Calculated properties

Task: estimate the r2SCAN+D4 result for AlGa3S2Se4 (#8) (remark: doubtful: it includes the strain energy of another functional's geometry).
Answer: Ga2SSe2–Al2SSe2 mixing energy (I41md endmembers as reference) 1.796 meV/atom